cubic carbon diselenide in Pa-3 | vdW-DF2 | conduction-band effective mass 2.14 m₀
orthorhombic dinitrogen oxide in Pnma, under 4 GPa | GAM | conduction-band effective mass 1.79 m₀
monoclinic W3Se3S2Te in Cm, +2.25% shear, axes [100] and [010] | r2SCAN+D3(BJ) | conduction-band effective mass 0.62 m₀
Sc2VPO8 in I-4m2, at 3 GPa | GGA-PBEsol | conduction-band effective mass 1.52 m₀
AgF2H in R-3m | GGA-PBEsol | conduction-band effective mass 0.55 m₀
orthorhombic ordered SrCaSi0.5Ge0.5 in Imma, (001) in-plane biaxial strain of +3% | WC | conduction-band effective mass 0.27 m₀
orthorhombic ordered PbS0.25Se0.25Te0.5 in Imma, +1.5% shear, axes [010] and [001] | GGA-PBEsol | conduction-band effective mass 0.11 m₀
rhombohedral ScGe3O6H3 in R3m, under 1.5 GPa | GGA-PBEsol | conduction-band effective mass 0.74 m₀
SeOI2 in P21/c, at 1 GPa | HSE06+D3(BJ) | conduction-band effective mass 0.86 m₀
monoclinic C5FeO5 in C2/c, under 2 GPa | r2SCAN+rVV10 | conduction-band effective mass 3.44 m₀
Fr3YLu2S6 in C2/m | r²SCAN (remark: doubtful) | conduction-band effective mass 0.44 m₀
cubic SrCdYTaO6 in F-43m | vdW-DF-cx | conduction-band effective mass 0.81 m₀
La2Zr2SiO9 in C2/m | GGA-PBEsol | conduction-band effective mass 1.18 m₀
tetragonal VSn2O6 in P4_2/mnm | LAK (remark: not the ground state) | conduction-band effective mass 2.57 m₀
cubic barium aluminum niobate in Fm-3m, (111) in-plane biaxial strain of -1% | mBEEF (remark: doubtful: the result may have an error that comes from the set-up or the analysis) | conduction-band effective mass 1.09 m₀
orthorhombic dilanthanum tritelluride in Fddd | r²SCAN | conduction-band effective mass 0.43 m₀
trigonal KMgBiI6 in P312, (0001) in-plane biaxial strain of +1% | GGA-PBEsol | conduction-band effective mass 0.91 m₀
KIrSe2 in R-3m, on the lattice of KIrS2 | GGA-PBEsol | conduction-band effective mass 0.29 m₀
C20Cl14N4 in P-1, at 3 GPa | LDA | conduction-band effective mass 1.30 m₀
orthorhombic C10H6P4O4 in Fmmm | v2-sregTM | conduction-band effective mass 0.19 m₀
monoclinic ordered CuIn0.5Al0.5O2 in P2/m, under 1.5 GPa | mBJ | conduction-band effective mass 0.65 m₀
RbLaS2 in R-3m | GGA-PBEsol | conduction-band effective mass 0.64 m₀
cubic Hf4IrRh3As4 in P-43m | rSCAN | conduction-band effective mass 0.15 m₀
monoclinic In2Ga2GeO8 in C2/m, (001) in-plane biaxial strain of -2% | r²SCAN | conduction-band effective mass 0.26 m₀
Mg4SSe3 in Pmm2 | r2SCAN+rVV10 | conduction-band effective mass 0.24 m₀
WS2 in P-6m2, at 3 GPa | r2SCAN+rVV10 | conduction-band effective mass 0.56 m₀
tetragonal Mn(dca)2 in P4_2/mnm | LDA (remark: not the ground state) | conduction-band effective mass 1.35 m₀
T-yttrium orthoniobate, (001) in-plane biaxial strain of -2% | r²SCAN | conduction-band effective mass 2.31 m₀
NaBaAgTiS4 in I-4 | SCAN+rVV10 | conduction-band effective mass 1.27 m₀
triclinic ordered Ag2Si0.5Ge0.5S3 in P1, under uniaxial strain of +2% in the [100] direction | GGA-PBEsol | conduction-band effective mass 0.14 m₀
hexagonal mercury monoxide, under uniaxial strain of -1% in the [11-20] direction | LDA | conduction-band effective mass 2.03 m₀
rhombohedral Ag4CuCl5 in R3m | r²SCAN (remark: doubtful: it relaxed to a cell whose proportions differ from the given one's by over 8%) | conduction-band effective mass 0.30 m₀